Computed values

Task: estimate the MACE-MPA-0+D3(BJ) (machine-learned potential) result for a sheet of WMoSe4 [Cm] (2 layers).
Answer: energy of cleavage 0.50 J/m2

Q: What does PBE+D3(BJ) give for a neutral vacancy on the W sublattice (V_{W}) (site 3 of 4) in ordered WS1.75Te0.25 [P3m1, trigonal] (36-atom supercell)?
A: The computed largest energy gap near the Fermi level is 0.323 eV and the computed HOMO-LUMO energy gap ΔE_HL is 0.323 eV.